First-principles data

At the r2SCAN+rVV10 level, CeLiRbCl6 (P-31c) shows a calculated direct band gap of 1.95 eV.
According to DFT (r2SCAN), Mo5WV2Nb (Cmc21) has a N(EF) with SOC of 0.54 per eV per atom.